DFT results

Task: estimate the r2SCAN with HSE06 band edges result for K incorporated on the Ba sublattice (K_Ba) in BaCaGa4O8 [Imm2] (in the growth that favours it most) (remark: further charges may be stable).
Answer: E_form (EF at midgap) 0.32 eV

Q: What does r²SCAN give for interstitial Ca diffusion in Si3N4 (trisilicon tetranitride) [P63/m] (β-phase, 2+ charge state)?
A: The E_mig along [0 0 1] is 0.16 eV.

Task: estimate the HSE06 result for N incorporated on the S sublattice (N_S) in ordered MgSe0.75S0.25 [Pmn21].
Answer: ε(0/-1) − Ev 0.74 eV and Ec − ε(0/-1) 3.12 eV

Q: What does r2SCAN+rVV10 give for the AgCd2InS4 (101) surface [I-42m] (a half layer of Ag termination above S)?
A: The E_surf is 0.61 J m⁻².

Task: estimate the r²SCAN result for Bi2NiCoO6 [P21/c].
Answer: nearest-neighbour bond length d(Co–O) 1.90 Å, nearest-neighbour bond length d(Ni–O) 2.03 Å and nearest-neighbour bond length d(Bi–O) 2.27 Å

Q: What does r²SCAN give for the NiAuBi2 (10-11) surface [P-3m1] (Bi termination above Au)?
A: The vacuum work function is 4.26 eV.

Task: estimate the r2SCAN+rVV10 with HSE06 band edges result for Mg incorporated on the As sublattice (Mg_As) in monoclinic arsenic(III) telluride (site 4i at 0.29 0 0.86).
Answer: ε(0/-1) − Ev 0.00 eV and Ec − ε(0/-1) 0.76 eV

Q: What does r2SCAN+rVV10 with HSE06 band edges give for Al vacancy in GaAlSb2 [I-42d] (remark: further charges may be stable)?
A: The number of unpaired electrons in the +1 charge state is 0.00, the number of unpaired electrons in the -1 charge state is 0.00, the number of unpaired electrons in the -2 charge state is 1 and the number of unpaired electrons in the -3 charge state is 0.00.

Q: What does r²SCAN give for the HfCuGa (0001) surface [P63/mmc] (CuGa termination above Hf)?
A: The vacuum work function is 4.74 eV.

Q: What does r²SCAN give for the (100) surface plane of YSe2 (yttrium diselenide) [P21/c] (Se termination above Y, from the bulk band edges)?
A: The electron affinity is 5.03 eV.

Q: What does r2SCAN with HSE06 band edges give for Eu incorporated on the Hg sublattice (Eu_Hg) in Cu2HgSiSe2S2 [Fmm2] (in the growth that favours it most) (remark: further charges may be stable)?
A: The energy of formation for net charge 0 with the electron chemical potential at the VBM is 0.80 eV.

Q: What does r2SCAN with HSE06 band edges give for P incorporated on the Si sublattice (P_Si) in Heusler Fe2TiSi (in the growth that favours it most)?
A: The energy of formation for net charge +1 with the electron chemical potential at the VBM is 0.54 eV and the energy of formation for net charge 0 with the electron chemical potential at the VBM is 2.46 eV.